Crystal  Symmetry  Method  Remark  Result
FeB2  P6/mmm  LDA  -  net spin moment 0.2 μ_B/atom
LiScRhAs  F-43m  PBEsol  -  bulk modulus B 126 GPa
NiPtH6  R-3  r2SCAN  without LO-TO splitting  highest optical phonon frequency at Γ 2097 cm^-1
K4AuCl3  Pm-3m, #221  AM05  -  computed minimum direct energy gap 4.111 eV